Within r²SCAN+rVV10, monoclinic TaS3 in P21/m is found to have a b-axis plasma frequency of 3.55 eV, an ωp (E ∥ c) of 0.29 eV and a largest plasma energy ħω_p along any direction of 3.55 eV.
hexagonal potassium nickel sulfide KNi3S3 in P63/m was studied in r²SCAN+rVV10, where its b-axis plasma frequency equals 0.44 eV, its ωp (E ∥ c) equals 4.13 eV and its largest plasma energy ħω_p along any direction equals 4.13 eV.
monoclinic barium zinc arsenide Ba3Zn2As4 in C2/m was studied in r²SCAN+rVV10, where its b-axis plasma frequency equals 1.12 eV, its ωp (E ∥ c) equals 1.22 eV and its largest plasma energy ħω_p along any direction equals 1.22 eV.
Within r²SCAN+rVV10, tetragonal barium tantalum sulfide Ba2TaS4 in I4/mmm is found to have a b-axis plasma frequency of 3.19 eV, an ωp (E ∥ c) of 0.29 eV and a largest plasma energy ħω_p along any direction of 3.19 eV.
Within r²SCAN+rVV10, monoclinic niobium palladium sulfide Nb2PdS6 in C2/m is found to have a b-axis plasma frequency of 2.67 eV, an ωp (E ∥ c) of 0.81 eV and a largest plasma energy ħω_p along any direction of 2.67 eV.